Relaxed structures from a DFT study of SiH2I2 adsorbed on Si-terminated tetragonal WSi2(112) precovered with 12.9 O per nm²

They can include metastable forms and reference structures, such as a clean host or a free molecule. Learned potentials proposed many of the starting structures, and made any amorphous part.

A slab (H2I2O16Si61W24), relaxed in rev-vdW-DF2 with the first 48 atoms held:
105
Lattice="12.8777 0 0 -3.2607 9.6582 0 0 0 27.5" pbc="T T F"
Si 3.079 3.092 6
Si 9.518 3.092 6
Si -0.154 6.311 6
Si 6.285 6.311 6
Si 3.051 9.531 6
Si 9.49 9.531 6
Si 5.51 2.3 6.67
Si 11.949 2.3 6.67
Si 2.276 5.519 6.67
Si 8.715 5.519 6.67
Si -0.957 8.739 6.67
Si 5.482 8.739 6.67
W 1.479 1.485 7.322
W 7.918 1.485 7.322
W 4.685 4.705 7.322
W 11.124 4.705 7.322
W 1.451 7.924 7.322
W 7.89 7.924 7.322
Si 3.887 0.671 7.973
Si 10.326 0.671 7.973
Si 0.654 3.89 7.973
Si 7.093 3.89 7.973
Si 3.86 7.109 7.973
Si 10.299 7.109 7.973
Si 3.085 3.098 8.643
Si 9.524 3.098 8.643
Si -0.148 6.317 8.643
Si 6.29 6.317 8.643
Si 3.057 9.537 8.643
Si 9.496 9.537 8.643
W 5.493 2.283 9.294
W 11.932 2.283 9.294
W 2.26 5.503 9.294
W 8.699 5.503 9.294
W -0.973 8.722 9.294
W 5.465 8.722 9.294
Si 1.462 1.468 9.946
Si 7.901 1.468 9.946
Si 4.668 4.688 9.946
Si 11.107 4.688 9.946
Si 1.435 7.907 9.946
Si 7.874 7.907 9.946
Si 3.893 0.676 10.616
Si 10.332 0.676 10.616
Si 0.66 3.896 10.616
Si 7.099 3.896 10.616
Si 3.866 7.115 10.616
Si 10.304 7.115 10.616
W 3.103 3.117 11.248
W 9.521 3.082 11.188
W -0.158 6.325 11.189
W 6.277 6.326 11.219
W 3.068 9.524 11.184
W 9.497 9.537 11.218
Si 5.528 2.304 12.017
Si 2.148 5.48 12.042
Si 8.687 5.562 12.035
Si 11.855 2.217 12.061
Si 5.377 8.667 12.102
Si -0.967 8.817 12.051
Si 8.055 1.49 12.543
Si 4.897 4.649 12.503
Si 11.178 4.75 12.529
Si 1.58 7.948 12.549
Si 8.026 7.951 12.588
Si 1.646 1.592 12.662
W 10.411 7.118 13.127
W 10.316 0.557 13.247
W 4.043 0.673 13.176
W 7.229 3.848 13.159
W 0.517 3.872 13.188
W 3.805 6.96 13.265
O 6.018 0.614 14.439
O 9.143 3.866 14.491
O -0.517 7.085 14.561
Si -0.733 2.263 14.688
Si -2.71 8.945 14.725
O 12.317 0.543 14.813
O 3.202 5.838 14.757
O 5.905 6.946 14.833
Si 5.679 8.626 14.758
Si 9.683 5.469 14.915
Si 6.87 5.591 14.902
Si 6.658 2.158 14.979
Si 9.487 2.247 14.985
Si 2.034 4.65 15.046
Si 0.076 8.662 14.953
Si 2.93 8.675 14.974
Si 3.891 2.299 15.092
Si -0.369 5.443 15.07
O 8.276 5.958 15.719
O -1.383 9.227 15.69
O 10.922 2.472 15.842
O 2.941 3.435 15.775
O 1.499 8.422 15.842
O 4.374 8.799 15.823
O 8.067 1.966 15.866
O 5.311 2.486 15.935
O 11.03 5.285 15.875
O 0.928 5.334 16.124
I 7.458 8.906 17.635
I 5.666 5.169 17.666
H 8.706 6.015 18.495
Si 7.383 6.661 18.654
H 6.987 6.837 20.075

A slab (H2I2O16Si61W24), relaxed in rev-vdW-DF2 with the first 48 atoms held:
105
Lattice="12.8777 0 0 -3.2607 9.6582 0 0 0 27.5" pbc="T T F"
Si 3.079 3.092 6
Si 9.518 3.092 6
Si -0.154 6.311 6
Si 6.285 6.311 6
Si 3.051 9.531 6
Si 9.49 9.531 6
Si 5.51 2.3 6.67
Si 11.949 2.3 6.67
Si 2.276 5.519 6.67
Si 8.715 5.519 6.67
Si -0.957 8.739 6.67
Si 5.482 8.739 6.67
W 1.479 1.485 7.322
W 7.918 1.485 7.322
W 4.685 4.705 7.322
W 11.124 4.705 7.322
W 1.451 7.924 7.322
W 7.89 7.924 7.322
Si 3.887 0.671 7.973
Si 10.326 0.671 7.973
Si 0.654 3.89 7.973
Si 7.093 3.89 7.973
Si 3.86 7.109 7.973
Si 10.299 7.109 7.973
Si 3.085 3.098 8.643
Si 9.524 3.098 8.643
Si -0.148 6.317 8.643
Si 6.29 6.317 8.643
Si 3.057 9.537 8.643
Si 9.496 9.537 8.643
W 5.493 2.283 9.294
W 11.932 2.283 9.294
W 2.26 5.503 9.294
W 8.699 5.503 9.294
W -0.973 8.722 9.294
W 5.465 8.722 9.294
Si 1.462 1.468 9.946
Si 7.901 1.468 9.946
Si 4.668 4.688 9.946
Si 11.107 4.688 9.946
Si 1.435 7.907 9.946
Si 7.874 7.907 9.946
Si 3.893 0.676 10.616
Si 10.332 0.676 10.616
Si 0.66 3.896 10.616
Si 7.099 3.896 10.616
Si 3.866 7.115 10.616
Si 10.304 7.115 10.616
W 9.523 3.082 11.184
W -0.159 6.327 11.188
W 6.28 6.323 11.225
W 3.068 9.523 11.185
W 9.494 9.536 11.215
W 3.102 3.12 11.25
Si 5.527 2.303 12.015
Si 2.144 5.48 12.033
Si 8.702 5.563 12.02
Si 11.85 2.216 12.082
Si 5.382 8.658 12.103
Si -0.977 8.821 12.064
Si 8.058 1.479 12.536
Si 4.894 4.651 12.5
Si 11.182 4.753 12.532
Si 1.572 7.956 12.549
Si 8.031 7.946 12.591
Si 1.646 1.593 12.663
W 7.243 3.847 13.137
W 10.406 7.115 13.141
W 10.308 0.542 13.235
W 4.041 0.682 13.181
W 0.517 3.871 13.197
W 3.791 6.968 13.27
O 6.013 0.632 14.454
O 9.165 3.852 14.46
O -0.524 7.088 14.565
Si 5.659 8.605 14.733
O 12.35 0.569 14.767
Si -0.622 2.287 14.8
Si 6.935 5.646 14.753
O 3.197 5.858 14.754
Si -2.747 8.904 14.82
Si 9.692 5.443 14.922
O 5.914 6.927 14.944
Si 6.669 2.18 14.98
Si 9.494 2.23 14.954
Si 2.037 4.669 15.04
Si 0.071 8.668 14.959
Si 2.929 8.693 14.983
Si 3.912 2.328 15.096
Si -0.368 5.449 15.07
O 8.26 5.898 15.723
O -1.375 9.219 15.71
O 10.92 2.457 15.817
O 2.941 3.455 15.767
O 1.497 8.43 15.844
O 4.38 8.812 15.821
O 8.08 1.975 15.854
O 5.332 2.547 15.926
O 11.037 5.268 15.884
O 0.934 5.35 16.122
I 8.324 8.387 17.536
I 0.7 2.255 17.883
H 10.407 1.649 18.438
Si 11.677 0.927 18.69
H 11.901 0.64 20.129

A slab (H2I2O16Si61W24), relaxed in rev-vdW-DF2 with the first 48 atoms held:
105
Lattice="12.8777 0 0 -3.2607 9.6582 0 0 0 27.5" pbc="T T F"
Si 3.079 3.092 6
Si 9.518 3.092 6
Si -0.154 6.311 6
Si 6.285 6.311 6
Si 3.051 9.531 6
Si 9.49 9.531 6
Si 5.51 2.3 6.67
Si 11.949 2.3 6.67
Si 2.276 5.519 6.67
Si 8.715 5.519 6.67
Si -0.957 8.739 6.67
Si 5.482 8.739 6.67
W 1.479 1.485 7.322
W 7.918 1.485 7.322
W 4.685 4.705 7.322
W 11.124 4.705 7.322
W 1.451 7.924 7.322
W 7.89 7.924 7.322
Si 3.887 0.671 7.973
Si 10.326 0.671 7.973
Si 0.654 3.89 7.973
Si 7.093 3.89 7.973
Si 3.86 7.109 7.973
Si 10.299 7.109 7.973
Si 3.085 3.098 8.643
Si 9.524 3.098 8.643
Si -0.148 6.317 8.643
Si 6.29 6.317 8.643
Si 3.057 9.537 8.643
Si 9.496 9.537 8.643
W 5.493 2.283 9.294
W 11.932 2.283 9.294
W 2.26 5.503 9.294
W 8.699 5.503 9.294
W -0.973 8.722 9.294
W 5.465 8.722 9.294
Si 1.462 1.468 9.946
Si 7.901 1.468 9.946
Si 4.668 4.688 9.946
Si 11.107 4.688 9.946
Si 1.435 7.907 9.946
Si 7.874 7.907 9.946
Si 3.893 0.676 10.616
Si 10.332 0.676 10.616
Si 0.66 3.896 10.616
Si 7.099 3.896 10.616
Si 3.866 7.115 10.616
Si 10.304 7.115 10.616
W 3.103 3.118 11.249
W 9.52 3.082 11.188
W -0.158 6.324 11.189
W 6.277 6.326 11.217
W 3.068 9.522 11.183
W 9.497 9.537 11.218
Si 5.529 2.304 12.019
Si 2.147 5.478 12.038
Si 8.685 5.563 12.04
Si -0.965 8.816 12.049
Si 11.854 2.216 12.064
Si 5.382 8.67 12.076
Si 8.052 1.494 12.545
Si 4.899 4.65 12.505
Si 11.177 4.749 12.532
Si 1.581 7.948 12.55
Si 8.026 7.952 12.589
Si 1.646 1.59 12.661
W 10.411 7.119 13.125
W 10.313 0.559 13.244
W 4.046 0.671 13.176
W 7.227 3.85 13.164
W 0.517 3.869 13.186
W 3.81 6.964 13.266
O 6.016 0.613 14.443
O 9.137 3.87 14.497
O -0.512 7.083 14.557
Si -0.733 2.257 14.696
O 3.196 5.835 14.745
Si 5.628 8.612 14.672
Si -2.699 8.953 14.713
O 12.317 0.536 14.84
O 5.912 6.948 14.823
Si 9.675 5.475 14.926
Si 6.86 5.581 14.946
Si 6.66 2.157 14.981
Si 9.489 2.249 14.993
Si 2.032 4.647 15.045
Si 0.079 8.658 14.954
Si 2.929 8.674 14.981
Si 3.891 2.293 15.091
Si -0.371 5.442 15.07
O 8.277 5.971 15.732
O -1.378 9.226 15.688
O 10.924 2.485 15.84
O 2.935 3.426 15.767
O 1.5 8.419 15.848
O 4.384 8.801 15.815
O 8.066 1.965 15.869
O 5.311 2.483 15.941
O 11.03 5.29 15.872
O 0.928 5.332 16.123
H 6.792 8.116 17.273
I 5.595 5.098 17.566
Si 6.283 7.34 18.437
H 7.346 7.097 19.444
I 4.393 8.467 19.469

A slab (H2I2O16Si61W24), relaxed in rev-vdW-DF2 with the first 48 atoms held:
105
Lattice="12.8777 0 0 -3.2607 9.6582 0 0 0 27.5" pbc="T T F"
Si 3.079 3.092 6
Si 9.518 3.092 6
Si -0.154 6.311 6
Si 6.285 6.311 6
Si 3.051 9.531 6
Si 9.49 9.531 6
Si 5.51 2.3 6.67
Si 11.949 2.3 6.67
Si 2.276 5.519 6.67
Si 8.715 5.519 6.67
Si -0.957 8.739 6.67
Si 5.482 8.739 6.67
W 1.479 1.485 7.322
W 7.918 1.485 7.322
W 4.685 4.705 7.322
W 11.124 4.705 7.322
W 1.451 7.924 7.322
W 7.89 7.924 7.322
Si 3.887 0.671 7.973
Si 10.326 0.671 7.973
Si 0.654 3.89 7.973
Si 7.093 3.89 7.973
Si 3.86 7.109 7.973
Si 10.299 7.109 7.973
Si 3.085 3.098 8.643
Si 9.524 3.098 8.643
Si -0.148 6.317 8.643
Si 6.29 6.317 8.643
Si 3.057 9.537 8.643
Si 9.496 9.537 8.643
W 5.493 2.283 9.294
W 11.932 2.283 9.294
W 2.26 5.503 9.294
W 8.699 5.503 9.294
W -0.973 8.722 9.294
W 5.465 8.722 9.294
Si 1.462 1.468 9.946
Si 7.901 1.468 9.946
Si 4.668 4.688 9.946
Si 11.107 4.688 9.946
Si 1.435 7.907 9.946
Si 7.874 7.907 9.946
Si 3.893 0.676 10.616
Si 10.332 0.676 10.616
Si 0.66 3.896 10.616
Si 7.099 3.896 10.616
Si 3.866 7.115 10.616
Si 10.304 7.115 10.616
W 3.101 3.12 11.249
W 9.522 3.079 11.187
W -0.159 6.326 11.188
W 6.279 6.325 11.226
W 3.069 9.523 11.186
W 9.495 9.536 11.216
Si 5.528 2.306 12.014
Si 2.145 5.479 12.034
Si 8.703 5.561 12.022
Si 11.85 2.213 12.066
Si 5.378 8.659 12.108
Si -0.976 8.825 12.058
Si 8.057 1.483 12.544
Si 4.893 4.652 12.5
Si 11.178 4.751 12.531
Si 1.572 7.955 12.549
Si 8.03 7.949 12.591
Si 1.646 1.594 12.666
W 7.24 3.851 13.143
W 10.411 7.117 13.13
W 4.041 0.683 13.177
W 0.515 3.87 13.186
W 10.312 0.549 13.253
W 3.789 6.961 13.276
O 6.004 0.634 14.448
O 9.15 3.857 14.482
O -0.524 7.086 14.555
Si -0.72 2.261 14.689
O 12.332 0.55 14.809
Si 6.927 5.659 14.76
O 3.178 5.842 14.75
Si 5.645 8.611 14.751
Si -2.748 8.891 14.822
Si 9.679 5.456 14.918
O 5.883 6.928 14.933
Si 0.067 8.667 14.948
Si 6.661 2.181 14.982
Si 9.494 2.239 14.993
Si 2.906 8.692 14.971
Si 3.897 2.32 15.104
Si 2.021 4.647 15.056
Si -0.377 5.445 15.067
O 8.255 5.945 15.714
O -1.367 9.22 15.711
O 10.935 2.482 15.834
O 2.916 3.43 15.779
O 1.484 8.431 15.843
O 4.345 8.807 15.821
O 8.068 1.971 15.865
O 5.321 2.542 15.927
O 11.025 5.286 15.877
O 0.914 5.336 16.128
H 9.259 8.242 16.357
Si 9.128 8.729 17.81
H 0.159 0.399 17.931
I 6.716 8.922 18.098
I 10.234 7.049 19.154

A slab (H2I2O16Si61W24), relaxed in rev-vdW-DF2 with the first 48 atoms held:
105
Lattice="12.8777 0 0 -3.2607 9.6582 0 0 0 27.5" pbc="T T F"
Si 3.079 3.092 6
Si 9.518 3.092 6
Si -0.154 6.311 6
Si 6.285 6.311 6
Si 3.051 9.531 6
Si 9.49 9.531 6
Si 5.51 2.3 6.67
Si 11.949 2.3 6.67
Si 2.276 5.519 6.67
Si 8.715 5.519 6.67
Si -0.957 8.739 6.67
Si 5.482 8.739 6.67
W 1.479 1.485 7.322
W 7.918 1.485 7.322
W 4.685 4.705 7.322
W 11.124 4.705 7.322
W 1.451 7.924 7.322
W 7.89 7.924 7.322
Si 3.887 0.671 7.973
Si 10.326 0.671 7.973
Si 0.654 3.89 7.973
Si 7.093 3.89 7.973
Si 3.86 7.109 7.973
Si 10.299 7.109 7.973
Si 3.085 3.098 8.643
Si 9.524 3.098 8.643
Si -0.148 6.317 8.643
Si 6.29 6.317 8.643
Si 3.057 9.537 8.643
Si 9.496 9.537 8.643
W 5.493 2.283 9.294
W 11.932 2.283 9.294
W 2.26 5.503 9.294
W 8.699 5.503 9.294
W -0.973 8.722 9.294
W 5.465 8.722 9.294
Si 1.462 1.468 9.946
Si 7.901 1.468 9.946
Si 4.668 4.688 9.946
Si 11.107 4.688 9.946
Si 1.435 7.907 9.946
Si 7.874 7.907 9.946
Si 3.893 0.676 10.616
Si 10.332 0.676 10.616
Si 0.66 3.896 10.616
Si 7.099 3.896 10.616
Si 3.866 7.115 10.616
Si 10.304 7.115 10.616
W 9.523 3.08 11.184
W -0.161 6.329 11.189
W 6.279 6.324 11.225
W 3.07 9.522 11.186
W 9.494 9.536 11.212
W 3.103 3.122 11.25
Si 5.529 2.303 12.014
Si 2.143 5.48 12.025
Si 8.701 5.563 12.023
Si 11.853 2.217 12.059
Si 5.38 8.656 12.101
Si -0.985 8.828 12.07
Si 8.062 1.479 12.542
Si 4.898 4.65 12.5
Si 11.176 4.759 12.531
Si 1.569 7.956 12.549
Si 8.032 7.946 12.59
Si 1.65 1.597 12.67
W 7.246 3.845 13.14
W 10.401 7.119 13.147
W 10.324 0.545 13.246
W 4.043 0.683 13.179
W 0.515 3.874 13.184
W 3.781 6.961 13.28
O 6.013 0.633 14.452
O 9.173 3.835 14.46
O -0.526 7.088 14.565
O 12.339 0.557 14.749
Si -0.717 2.264 14.683
O 3.178 5.84 14.745
Si 5.642 8.588 14.706
Si 6.943 5.64 14.771
Si 9.686 5.432 14.91
Si -2.774 8.875 14.902
Si 6.669 2.18 14.983
Si 9.504 2.222 14.989
O 5.933 6.927 14.968
Si 0.072 8.67 14.95
Si 2.924 8.694 14.984
Si 3.905 2.318 15.107
Si 2.022 4.64 15.055
Si -0.369 5.445 15.06
O 8.27 5.875 15.734
O -1.355 9.224 15.717
O 10.941 2.467 15.838
O 2.925 3.432 15.78
O 1.494 8.431 15.844
O 4.379 8.808 15.813
O 8.077 1.971 15.862
O 5.329 2.544 15.927
O 11.032 5.278 15.88
O 0.918 5.336 16.126
I 8.741 8.678 17.584
H -1.275 7.203 17.972
H 9.677 5.655 18.39
Si 10.284 6.987 18.612
I -2.449 7.446 21.003

A slab (H2I2O16Si61W24), relaxed in rev-vdW-DF2 with the first 48 atoms held:
105
Lattice="12.8777 0 0 -3.2607 9.6582 0 0 0 27.5" pbc="T T F"
Si 3.079 3.092 6
Si 9.518 3.092 6
Si -0.154 6.311 6
Si 6.285 6.311 6
Si 3.051 9.531 6
Si 9.49 9.531 6
Si 5.51 2.3 6.67
Si 11.949 2.3 6.67
Si 2.276 5.519 6.67
Si 8.715 5.519 6.67
Si -0.957 8.739 6.67
Si 5.482 8.739 6.67
W 1.479 1.485 7.322
W 7.918 1.485 7.322
W 4.685 4.705 7.322
W 11.124 4.705 7.322
W 1.451 7.924 7.322
W 7.89 7.924 7.322
Si 3.887 0.671 7.973
Si 10.326 0.671 7.973
Si 0.654 3.89 7.973
Si 7.093 3.89 7.973
Si 3.86 7.109 7.973
Si 10.299 7.109 7.973
Si 3.085 3.098 8.643
Si 9.524 3.098 8.643
Si -0.148 6.317 8.643
Si 6.29 6.317 8.643
Si 3.057 9.537 8.643
Si 9.496 9.537 8.643
W 5.493 2.283 9.294
W 11.932 2.283 9.294
W 2.26 5.503 9.294
W 8.699 5.503 9.294
W -0.973 8.722 9.294
W 5.465 8.722 9.294
Si 1.462 1.468 9.946
Si 7.901 1.468 9.946
Si 4.668 4.688 9.946
Si 11.107 4.688 9.946
Si 1.435 7.907 9.946
Si 7.874 7.907 9.946
Si 3.893 0.676 10.616
Si 10.332 0.676 10.616
Si 0.66 3.896 10.616
Si 7.099 3.896 10.616
Si 3.866 7.115 10.616
Si 10.304 7.115 10.616
W 9.522 3.08 11.187
W -0.159 6.326 11.189
W 6.278 6.325 11.225
W 3.068 9.523 11.185
W 9.497 9.536 11.219
W 3.101 3.12 11.251
Si 5.529 2.303 12.017
Si 2.142 5.48 12.034
Si 8.701 5.561 12.021
Si 11.85 2.213 12.068
Si 5.379 8.661 12.095
Si -0.965 8.817 12.053
Si 8.056 1.485 12.546
Si 4.895 4.65 12.499
Si 11.176 4.749 12.534
Si 8.025 7.949 12.585
Si 1.573 7.955 12.553
Si 1.645 1.591 12.663
W 7.239 3.853 13.143
W 10.409 7.117 13.127
W 10.312 0.552 13.25
W 4.042 0.68 13.18
W 0.513 3.87 13.186
W 3.792 6.963 13.28
O 6.007 0.637 14.449
O 9.147 3.866 14.48
O -0.522 7.09 14.565
Si -0.732 2.259 14.701
O 3.18 5.837 14.745
Si 5.623 8.604 14.709
Si -2.715 8.954 14.713
O 12.298 0.535 14.826
Si 6.928 5.662 14.767
Si 9.679 5.466 14.93
O 5.882 6.93 14.934
Si 6.659 2.186 14.986
Si 9.489 2.248 14.994
Si 2.023 4.639 15.046
Si 0.068 8.669 14.964
Si 2.924 8.7 14.983
Si 3.896 2.312 15.114
Si -0.379 5.449 15.073
O 8.254 5.96 15.709
O -1.394 9.248 15.673
O 10.925 2.491 15.836
O 2.915 3.428 15.778
O 1.497 8.431 15.839
O 4.369 8.825 15.822
O 8.066 1.979 15.861
O 5.32 2.546 15.927
O 11.027 5.281 15.876
O 0.922 5.332 16.123
H 2.699 6.796 17.779
H 1.628 4.868 18.905
Si 1.87 6.332 18.918
I -0.303 7.489 18.878
I 3.093 6.878 20.977
